First-principles data

crystal; space group; case; method; result
La2Pt6Si; P4mm, tetragonal; (001) surface plane; LDA; surface energy per unit area 1.39 J/m^2
LiCuCdSiSe2S2; Pc; -; r2SCAN+rVV10; formation energy per atom -0.78 eV/atom